Simulation summary

r2SCAN ΔSCF on HSE06 geometries gives an O atom (bonded to 2 Si at 1.66 to 1.67 Å with an angle of 130°; bonded to the added Si; 0.4 Å into the amorphous HfO2 from the SiO2/HfO2 interface nearest the channel's lower face) at Si on Hf's site (charge 0; 1.9 Å into the amorphous HfO2 from the SiO2/HfO2 interface nearest the channel's lower face) in a stack of HfO2/SiO2 gate stack on Si(001) (remark: atoms' shifts narrowly missed their lab check; one small model of the interface; includes a wider rearrangement of the stack) an O 1s BE shift vs. the same atom without the defect of 1.42 eV.

r2SCAN ΔSCF predicts that a Mg_In-Ti_In pair in bixbyite indium sesquioxide (Ia-3, cubic) (charge 0, on the In site with 6 O at 2.18 Å and the In site with 6 O at 2.13 to 2.23 Å, atom: O with 1 Ti at 2.06 Å, 2 In at 2.13 to 2.20 Å and 1 Mg at 2.15 Å, 2.1 Å from the defect) (remark: such values missed their lab check) has an O 1s binding energy shift with respect to the pristine bulk of -0.23 eV, an initial-state term of ΔEB(O 1s) (defective minus perfect crystal) of -0.29 eV and a final-state contribution to the O 1s core-level shift relative to the perfect crystal of 0.06 eV.

HSE06 ΔSCF on r2SCAN geometries predicts that N on O's site next to a vacancy of O in ZrSiO4 (I41/amd) (charge +3, atom: O with 1 N at 1.56 Å, 1 Si at 1.72 Å and 1 Zr at 2.18 Å, 1.6 Å from the defect) (remark: such values missed their lab check) has an O 1s binding energy shift with respect to the pristine bulk of 3.01 eV.

HSE06 ΔSCF on r2SCAN+rVV10 geometries predicts that an O atom (in a molecule with no bond to the surface; bonded to C and Hf) of intact adsorbed Hf(MeCp)2Me(OMe) on β-Si3N4(0001) surface with 6.0 NH2 and 6.0 NH groups per nm² (coverage 0.67 per nm²) (remark: not checked against measurements) has a core-level O 1s binding-energy shift (relative to O bonded to C and Hf in gaseous Hf(MeCp)2Me(OMe)) of -1.09 eV.

r2SCAN ΔSCF on r2SCAN+rVV10 geometries predicts that an O atom (in C4H10AlO; bonded to C and Al, and to Ga of the surface; accepting an H bond from O) of the adsorbed product of the step O-H* + AlMe2(OiPr) → O-AlMe(OiPr)* + CH4 on hydroxylated β-Ga2O3(010), with 5.8 terminal OH and 5.8 bridging OH per nm² (coverage 0.73 per nm²) (remark: not checked against measurements; the product may have lower forms) has an O 1s core-level shift (CLS) referenced to the O with bonded neighbors C and Al in the free Me2Al(OiPr) molecule of -0.23 eV, an initial-state part of the O 1s shift (relative to O bonded to C and Al in gaseous AlMe2(OiPr)) of 1.18 eV and a final-state (screening) part of the O 1s shift (relative to O bonded to C and Al in gaseous AlMe2(OiPr)) of -1.41 eV.

LAK ΔSCF on r2SCAN geometries predicts that an O atom (of a hydroxyl; neighbours Ga at 1.89 Å (which has 4 O), Zn at 2.15 Å (4 O), Zn at 2.15 Å (5 O); H at 0.977 Å; 0.98 Å from the defect) at interstitial H (charge +1; as a hydroxyl; nearest metals Ga at 2.3 Å, Zn at 2.6 Å, Zn at 2.6 Å, Ga at 3.1 Å and Zn at 3.1 Å) in amorphous GaZnO_x (Ga/Zn = 2/1) (remark: a learned potential made the glass; without the cell's charged background, about 0.2 eV higher per unit of positive charge) has an oxygen 1s core-level binding energy minus its mean value in the film without defects of 1.91 eV.

r2SCAN ΔSCF predicts that an O atom (neighbours Ga at 1.80 Å (which has 4 O), Ga at 1.97 Å (5 O), Zn at 2.03 Å (4 O), Zn at 2.49 Å (5 O); 2.17 Å from the defect) at an O vacancy (charge +2; the missing O was bonded to 2 Ga and 2 Zn; nearest metals Ga at 2.1 Å, Zn at 2.2 Å, Zn at 2.5 Å, Ga at 2.6 Å and Ga at 3.4 Å) in amorphous 1:2:1 indium-gallium-zinc oxide (remark: not checked against measurements; a learned potential made the glass; without the cell's charged background, about 0.2 eV higher per unit of positive charge) has an oxygen 1s core-level binding energy minus its mean value in the film without defects of 0.43 eV.

PBEsol ΔSCF on HSE06 geometries predicts that an O atom (bonded to 1 Al at 1.76 Å and 2 In at 2.05 to 2.16 Å; 4.2 Å from the defect's centre; 2.0 Å into the amorphous InGaZnO4 from the interface) at an O vacancy with added 2 Cl (charge 0; 0.9 Å into the amorphous InGaZnO4 from the interface) in a stack of a-Al2O3 on a-InGaZnO4 (remark: atoms' shifts narrowly missed their lab check; one small model of the interface; includes a wider rearrangement of the stack) has an O 1s BE shift vs. the same atom without the defect of 0.44 eV, an O 1s binding-energy shift excluding final-state screening, vs. the same atom with no defect of 0.45 eV and a contribution of final-state screening to the oxygen 1s XPS shift compared with the same atom without the defect of -0.01 eV.

HSE06 ΔSCF gives an O atom (bonded to 3 Al at 1.78 to 1.83 Å; 4.1 Å from the defect's centre; 2.2 Å into the amorphous Al2O3 from the interface) at Sn on Ga's site with added H (charge 0; 1.1 Å into the amorphous InGa3Zn2O8 from the interface) in a stack of a-Al2O3 on a-InGa3Zn2O8 (remark: atoms' shifts narrowly missed their lab check; one small model of the interface) an O 1s BE shift (reference: mean peak position inside the amorphous Al2O3, defect absent) of 0.21 eV.

HSE06 ΔSCF on r2SCAN geometries gives Cr on Ti's site in tetragonal SrTiO3 (I4/mcm) (charge +2, atom: O with 1 Cr at 1.71 Å, 1 Ti at 2.21 Å and 4 Sr at 2.78 to 2.84 Å, 1.7 Å from the defect) (remark: such values missed their lab check; metastable, as the same atoms form a lower defect) an O 1s binding energy shift with respect to the corresponding site in the pristine bulk of 1.15 eV and an O 1s core-level binding energy shift relative to the average over O sites in the perfect crystal of 1.16 eV.

r2SCAN ΔSCF predicts that an O atom (neighbours Ga at 1.90 Å (which has 4 O), In at 2.15 Å (5 O), In at 2.17 Å (5 O)) in amorphous 10:1:1 indium-gallium-zinc oxide (defect-free, quenched sample 7) (remark: not checked against measurements; a learned potential made the glass) has an oxygen 1s core-level binding energy minus its mean value in the film without defects of 0.19 eV.

HSE06 ΔSCF on r2SCAN geometries gives an O atom (neighbours In at 2.03 Å (which has 5 O), In at 2.07 Å (5 O), In at 2.10 Å (6 O); 2.58 Å from the defect) at an O vacancy with one H 4.6 Å away (charge +1; as H on metal; the missing O was bonded to 1 In and 3 Zn; the metals nearest to the vacant site are Zn at 1.9 Å, Zn at 2.3 Å, In at 2.6 Å, Zn at 2.9 Å and Ga at 3.2 Å) in amorphous InGaZnO4 (cooled at 270 K/ps) (remark: not checked against measurements; a learned potential made the glass; includes a lasting rearrangement of the glass; without the cell's charged background, about 0.2 eV higher per unit of positive charge) an oxygen 1s core-level binding energy minus its mean value in the film without defects of -0.68 eV.

LAK ΔSCF on r2SCAN geometries predicts that an O atom (neighbours In at 2.08 Å (which has 5 O), In at 2.14 Å (6 O), In at 2.21 Å (6 O), In at 2.30 Å (6 O)) in amorphous In-Zn oxide (In:Zn = 5:1) (defect-free, quenched sample 5) (remark: not checked against measurements; a learned potential made the glass) has an oxygen 1s core-level binding energy minus its mean value in the film without defects of 0.21 eV.

r2SCAN ΔSCF predicts that an O atom (neighbours Zn at 1.95 Å (which has 4 O), In at 2.08 Å (4 O), In at 2.19 Å (5 O), Zn at 2.29 Å (5 O); 2.65 Å from the defect) at an O vacancy holding one H (charge -1; as H on metal; the missing O was bonded to 3 In and 2 Zn; nearest metals In at 1.8 Å, Zn at 2.1 Å, In at 2.3 Å, In at 2.8 Å and Zn at 2.9 Å) in amorphous InZnO_x (In/Zn = 1/2) (remark: not checked against measurements; a learned potential made the glass; it may ionize in a larger cell; metals trap two of the electrons, and in HSE06 such forms are almost never as stable as charge +1; without the cell's charged background, about 0.2 eV higher per unit of positive charge) has an oxygen 1s core-level binding energy minus its mean value in the film without defects of 0.43 eV.

HSE06 ΔSCF on r2SCAN geometries gives an O atom (neighbours Zn at 1.88 Å (which has 3 O), In at 2.06 Å (4 O), In at 2.12 Å (5 O); 2.43 Å from the defect) at an O vacancy (charge +2; the missing O was bonded to 3 In and 1 Ga; nearest metals In at 2.4 Å, In at 2.5 Å, Ga at 2.6 Å, In at 2.8 Å and Zn at 3.4 Å) in amorphous 5:1:6 indium-gallium-zinc oxide (remark: not checked against measurements; a learned potential made the glass; without the cell's charged background, about 0.2 eV higher per unit of positive charge) an oxygen 1s core-level binding energy minus its mean value in the film without defects of 0.29 eV.

LAK ΔSCF on r2SCAN geometries gives an O atom (neighbours Ga at 1.82 Å (which has 4 O), In at 2.25 Å (6 O), In at 2.31 Å (6 O), In at 2.39 Å (6 O); 2.19 Å from the defect) at an O vacancy (charge +2; the missing O was bonded to 2 In and 1 Ga; nearest metals In at 2.0 Å, In at 2.3 Å, Ga at 2.5 Å, In at 3.1 Å and In at 3.4 Å) in amorphous 2:1:1 indium-gallium-zinc oxide (remark: not checked against measurements; a learned potential made the glass; includes a lasting rearrangement of the glass; without the cell's charged background, about 0.2 eV higher per unit of positive charge) an oxygen 1s core-level binding energy minus its mean value in the film without defects of 0.70 eV.

LAK ΔSCF on r2SCAN geometries gives an O atom (neighbours Ga at 1.84 Å (which has 4 O), Ga at 1.85 Å (4 O), Zn at 1.93 Å (4 O); 3.76 Å from the defect) at an O vacancy (charge +2; the missing O was bonded to 2 Ga and 1 Zn; nearest metals Ga at 1.9 Å, Zn at 2.0 Å, Ga at 2.7 Å, Ga at 3.3 Å and Zn at 3.4 Å) in amorphous GaZnO_x (Ga/Zn = 1/1) (remark: not checked against measurements; a learned potential made the glass; without the cell's charged background, about 0.2 eV higher per unit of positive charge) an oxygen 1s core-level binding energy minus its mean value in the film without defects of 0.23 eV.

LAK ΔSCF on r2SCAN geometries gives an O atom (neighbours Zn at 1.89 Å (which has 2 O), Zn at 1.92 Å (4 O), Zn at 1.95 Å (4 O); 2.8 Å from the defect) at an O vacancy (charge 0; the missing O was bonded to 4 Zn; nearest metals Zn at 1.4 Å, Zn at 1.4 Å, Zn at 1.7 Å, Zn at 3.1 Å and Zn at 3.4 Å) in amorphous GaZnO_x (Ga/Zn = 1/2) (remark: not checked against measurements; a learned potential made the glass) an oxygen 1s core-level binding energy minus its mean value in the film without defects of -0.92 eV.

HSE06 ΔSCF gives an O atom (bonded to 3 Al at 1.83 to 2.03 Å; 1.4 Å from the defect's centre; 2.4 Å into the amorphous Al2O3 from the interface at the N face (000-1) of Al0.25Ga0.75N) at an O vacancy (charge +2; 1.7 Å into the amorphous Al2O3 from the interface at the N face (000-1) of Al0.25Ga0.75N) in a stack of Al2O3/Al0.25Ga0.75N(0001) (remark: atoms' shifts narrowly missed their lab check; one small model of the interface; the glass has partly ordered; includes a wider rearrangement of the stack) an O 1s BE shift (reference: mean peak position inside the amorphous Al2O3, defect absent) of 1.30 eV.

HSE06 ΔSCF on r2SCAN geometries predicts that a W_Hf-Va_O pair in ordered Hf0.5Zr0.5O2 (Pc, monoclinic) (polar orthorhombic phase, Hf and Zr in alternate (001) planes, charge -2, on the O site with 2 Zr at 2.04 to 2.16 Å and 1 Hf at 2.13 Å, atom: O with 1 W at 2.04 Å, 1 Zr at 2.10 Å and 1 Hf at 2.13 Å, 2.0 Å from the defect) (remark: such values missed their lab check) has an O 1s binding energy shift with respect to the corresponding site in the pristine bulk of -0.47 eV and an O 1s core-level binding energy shift relative to the average over O sites in the perfect crystal of -0.71 eV.

PBEsol ΔSCF on r2SCAN geometries gives an O atom (bonded to 3 Hf at 2.03 to 2.16 Å; 0.5 Å from the defect's centre; 3.7 Å into the monoclinic HfO2(010) from the electrode's outer plane) at an O vacancy (4.1 Å into the monoclinic HfO2(010) from the electrode's outer plane) in a stack of monoclinic HfO2(010) between Pt(111) electrodes (remark: atoms' shifts narrowly missed their lab check; one small model of the interface; atoms move off their sites; the defect has rebonded away from its first site) an O 1s BE shift vs. the same atom without the defect of 0.68 eV, an O 1s binding-energy shift excluding final-state screening, vs. the same atom with no defect of -0.01 eV and a contribution of final-state screening to the oxygen 1s XPS shift compared with the same atom without the defect of 0.69 eV.

r2SCAN ΔSCF on r2SCAN+rVV10 geometries predicts that an O atom (in OH; bonded to H, and to Si of the surface; accepting an H bond from O) of reacted O3 (split into OH (with H from the slab, on Si) and HO2 (with H from the slab, on Si)) on α-cristobalite SiO2(101) with 4.9 Si-H groups per nm² (coverage 0.61 per nm²) (remark: not checked against measurements; other products may be lower) has an O 1s BE shift (reference: O attached to O in O3 vapor) of -3.02 eV, an O 1s BE shift due to initial-state effects (reference: O attached to one O in an isolated O3 molecule) of -2.40 eV and a final-state contribution to the O 1s core-level shift relative to O bonded to O in gas-phase O3 of -0.62 eV.

PBEsol ΔSCF on r2SCAN+rVV10 geometries predicts that a surface O atom (bonded to H and 2 La, and to Zr of the adsorbate; donating an H bond to O; level with the adsorbate-free surface's top heavy atom; one of 2 alike) beside the adsorbed product of the step O-H* + ZrCl4 → O-ZrCl3* + HCl on hydroxylated hexagonal La2O3(0001), with 10.0 OH per nm² (coverage 0.83 per nm²) (remark: its lab check passed, but had no case like this; one of several forms of this termination; the surface is metastable, as it has a lower form; the substrate's O line converged slowly; the product may have lower forms; a little less sure, as it converged slowly) has an O 1s binding energy shift relative to the substrate peak of 2.31 eV.

HSE06 ΔSCF predicts that an O atom (bonded to 1 H at 0.98 Å, 2 Zn at 1.96 to 2.05 Å and 1 Hf at 2.31 Å; bonded to the added H; 0.8 Å into the amorphous InGaZn4O7 from the interface) at an O vacancy with added 2 H (charge +4; 0.5 Å into the amorphous InGaZn4O7 from the interface) in a stack of amorphous HfO2 on amorphous InGaZn4O7 (remark: atoms' shifts narrowly missed their lab check; one small model of the interface; includes a wider rearrangement of the stack; an unsure alignment; atoms move off their sites; the passivant doesn't stay bonded at the defect; the defect has rebonded away from its first site) has an O 1s BE shift (reference: mean peak position inside the amorphous InGaZn4O7, defect absent) of 2.23 eV.

r2SCAN ΔSCF on HSE06 geometries predicts that an added O atom (bonded to 1 Ga at 1.82 Å and 1 In at 2.03 Å with an angle of 132°; 1.6 Å into the In0.5Ga0.5As from the interface) at an As dangling bond (backed by one As, one Ga and one In) with O in place of the As (charge -2; 1.6 Å into the In0.5Ga0.5As from the interface) in a stack of Al2O3 on As-terminated In0.5Ga0.5As(001) (remark: atoms' shifts narrowly missed their lab check; one small model of the interface; the alloy is an ordered stand-in; includes a wider rearrangement of the stack; includes this model's interface dipole) has an O 1s BE shift (reference: mean peak position inside the amorphous Al2O3, defect absent) of -4.01 eV.

HSE06 ΔSCF gives an O atom (bonded to 3 Al at 1.78 to 1.84 Å; 3.4 Å from the defect's centre; 4.6 Å into the amorphous Al2O3 from the other interface) at an O vacancy (charge +2; 5.2 Å into the amorphous Al2O3 from the interface) in a stack of a-ZrO2 on a-Al2O3 (remark: atoms' shifts narrowly missed their lab check; one small model of the interface; includes a wider rearrangement of the stack) an O 1s BE shift vs. the same atom without the defect of 1.76 eV.

HSE06 ΔSCF on r2SCAN geometries predicts that an O atom (neighbours Ga at 1.88 Å (which has 3 O), Ga at 1.92 Å (5 O), Ga at 1.93 Å (5 O); 2.91 Å from the defect) at an O vacancy with one H 2.8 Å away (charge -1; as H on metal; the missing O was bonded to 3 Ga; the metals nearest to the vacant site are Ga at 1.5 Å, Ga at 1.7 Å, Ga at 2.2 Å, Ga at 3.2 Å and Ga at 3.3 Å) in amorphous In-Ga oxide (In:Ga = 1:5) (remark: not checked against measurements; a learned potential made the glass; metals trap two of the electrons, and in HSE06 such forms are almost never as stable as charge +1; without the cell's charged background, about 0.2 eV higher per unit of positive charge) has an oxygen 1s core-level binding energy minus its mean value in the film without defects of -0.68 eV.

LAK ΔSCF on r2SCAN geometries predicts that an O atom (neighbours Zn at 1.95 Å (which has 4 O), In at 2.11 Å (5 O), In at 2.15 Å (6 O), In at 2.20 Å (6 O); 2.27 Å from the defect) at an O vacancy with one H 3.9 Å away (charge +1; as H on metal; the missing O was bonded to 1 In and 3 Zn; the metals nearest to the vacant site are Zn at 2.0 Å, Zn at 2.1 Å, Zn at 2.4 Å, In at 2.5 Å and In at 3.0 Å) in amorphous 3:1:1 indium-gallium-zinc oxide (remark: not checked against measurements; a learned potential made the glass; without the cell's charged background, about 0.2 eV higher per unit of positive charge) has an oxygen 1s core-level binding energy minus its mean value in the film without defects of 0.38 eV.

r2SCAN ΔSCF on HSE06 geometries gives an O atom (bonded to 2 Hf at 2.05 to 2.21 Å and 2 Zr at 2.14 to 2.83 Å; 4.9 Å from the defect's centre; 2.8 Å into the amorphous Hf0.5Zr0.5O2 from the interface) at an O vacancy (charge +2; 5.6 Å into the amorphous Hf0.5Zr0.5O2 from the interface) in a stack of a-Hf0.5Zr0.5O2 on a-SiO2 (remark: atoms' shifts narrowly missed their lab check; one small model of the interface; includes a wider rearrangement of the stack) an O 1s BE shift (reference: mean peak position inside the amorphous Hf0.5Zr0.5O2, defect absent) of 0.09 eV.

r2SCAN ΔSCF on r2SCAN+rVV10 geometries predicts that an O atom (bonded to H and O, and to Cu of the surface) of intact adsorbed HO2 on uncovered (111) face of copper (coverage 1.14 per nm²) (remark: not checked against measurements; at best metastable, as a reacted form is lower) has an O 1s BE shift from O with 2 bonded H neighbors in H2O vapor (WF of the adsorbate-free surface added) of -3.11 eV, an oxygen 1s chemical shift (initial-state part, relative to oxygen bonded to 2 H in H2O vapour, after adding the work function of the surface without adsorbates) of 2.63 eV and a final-state (FS) term of the O 1s CLS (ref. O bound to 2 H in H2O gas, adsorbate-free surface WF added) of -5.74 eV.

LAK ΔSCF on r2SCAN geometries predicts that an O atom (neighbours Ga at 1.96 Å (which has 5 O), Ga at 1.98 Å (5 O), In at 2.23 Å (5 O), In at 2.29 Å (5 O); 3.21 Å from the defect) at interstitial H (charge -1; as H on metal; nearest metals Ga at 1.8 Å, In at 2.1 Å, In at 2.4 Å, In at 3.3 Å and Ga at 3.5 Å) in amorphous InGaO_x (In/Ga = 1/2) (remark: not checked against measurements; a learned potential made the glass; usually not the lowest form at this charge; includes a lasting rearrangement of the glass; without the cell's charged background, about 0.2 eV higher per unit of positive charge) has an oxygen 1s core-level binding energy minus its mean value in the film without defects of -0.71 eV.

r2SCAN ΔSCF on HSE06 geometries gives an O atom (bonded to 3 Al at 1.83 to 1.87 Å; 2.4 Å from the defect's centre; 4.7 Å into the amorphous Al2O3 from the interface) at an O vacancy (charge +2; 3.7 Å into the amorphous Al2O3 from the interface) in a stack of a-Al2O3 on a-SiO2 (remark: atoms' shifts narrowly missed their lab check; one small model of the interface; includes a wider rearrangement of the stack) an O 1s BE shift vs. the same atom without the defect of 1.04 eV.